First-principles data

formula; symmetry; system; theory; density of states within about 0.2 eV of the Fermi level [states/eV per atom]
monoclinic Al2Pt8Rh; C2/m; (100) facet, 13.3-Å-thick slab; HSE06; 0.599